Crystal & Symmetry & Case & experiment & Method & Result \\
\hline
Ag$_{16}$MgCd$_7$Si$_8$Te$_8$Se$_{24}$ & Cm & spin-restricted & - & r2SCAN+rVV10 & volume 26.5 Å³/atom \\
ScZrNiSi$_4$Te$_2$ & Cmmm & - & - & r2SCAN meta-GGA & net moment 0.00 μB/atom \\
Pt$_4$Ga$_3$Ge$_4$ & P6$_3$mc & - & - & DFT-LDA & shear modulus 32 GPa; Young's modulus 90 GPa \\
CaCoZr2O6 & R-3 & - & - & r2SCAN meta-GGA & volume 12.6 Å³/atom \\
SrLa5W2O12Cl5 & P-1 & - & - & r2SCAN+rVV10 & bulk modulus 92 GPa \\
monoclinic V4Ta2CsSb6 & C2/m & - & - & r2SCAN+rVV10 & largest atomic moment 0.65 μB; magnetisation 0.00 T; size of the spin polarisation at Fermi level 0.00 %; lead of parallel spins over the best other order -4 meV per magnetic atom \\
AlF$_3$ & P$\bar{1}$ & - & AlF3 (R-3c): band gap = 11.0 eV (approximate value) & HSE06 hybrid DFT & calculated band gap 8.96 eV \\
Rb$_2$GeW$_3$O$_{12}$ & P4$_3$32 & - & - & r2SCAN meta-GGA & energy of formation -2.30 eV/atom \\